formula	space group	case	method	result
tetragonal IrAlO<sub>4</sub>	P-42<sub>1</sub>m	-	r2SCAN	density of states within about 0.4 eV of the Fermi level 0.342 states/eV per atom; energy relative to the I41md order 10.51 meV/atom
trigonal TaTi<sub>2</sub>O<sub>6</sub>	P-31m	P-31m order with 67% unlike pairs	MGGAC	density of states within about 0.4 eV of the Fermi level 0.422 states/eV per atom; spin polarisation near the Fermi level 71.12 %; largest spin moment on one atom 0.412 μB